Formula; Space group; Case; Functional; Atomic p spin population ρ_p (PAW sphere) [electrons]
baddeleyite-type HfO2; -; lithium–indium defect pair (Li_i–In_Hf), charge +1, spin 1/2, about C1 symmetry, nucleus: O with 2 Hf at 2.07 to 2.11 Å, 1 In at 2.28 Å and 1 O at 2.33 Å, 2.33 Å from the atom with the most spin; DFT-HSE06; 0.373
theta-Al2O3; -; vacancy–vacancy defect pair (V_O–V_O), charge -1, spin 1/2, on the O site with 3 Al at a mean 1.83 Å and the O site with 3 Al at a mean 1.79 Å, about C1 symmetry, nucleus: O with 4 Al at 1.84 to 2.00 Å, 4.42 Å from the atom with the most spin; DFT-HSE06; 0.014
beta-Ga2O3; -; lithium–beryllium defect pair (Li_i–Be_Ga), charge +1, spin 1/2, on the Ga site with 4 O at a mean 1.84 Å, about Cs symmetry, nucleus: O with 4 Ga at 1.89 to 2.11 Å, 2.63 Å from the atom with the most spin, mean of 2 alike; DFT-HSE06; 0.039
wurtzite AlN; P63mc; Hf on Al's site, charge 0, spin 1/2, about Cs symmetry, nucleus: N with 4 Al at 1.87 to 1.90 Å, 3.55 Å from the atom with the most spin; DFT-HSE06; 0.020